DFT results

r2SCAN meta-GGA run on amorphous InGaZnO4 of low density (5.24 g/cm³), O atom (neighbours Ga at 1.83 Å (which has 4 O), In at 1.99 Å (4 O), Zn at 2.04 Å (4 O); 2.85 Å from the defect) at an O vacancy (charge 0; the missing O was bonded to 2 In and 1 Zn; nearest metals In at 1.8 Å, Zn at 2.1 Å, In at 2.5 Å, Ga at 3.1 Å and Ga at 3.6 Å) (remark: not checked against measurements; a learned potential made the glass; with the core hole its sign may differ) finished: initial-state O 1s binding-energy shift (relative to its element's mean in the defect-free film) = 0.03 eV, initial-state O 1s binding-energy shift (relative to the same atom without the defect) = 0.44 eV